Computed values

PBEsol run on orthorhombic ordered Ba₃Al₀.₅In₁.₅O₆ (Amm2, No. 38) (remark: doubtful: the cell and its end members may not have kept one structure) finished: mixing energy relative to Ba₃In₂O₆ and Ba₃Al₂O₆ in the I4/mmm structure = 4.712 meV/atom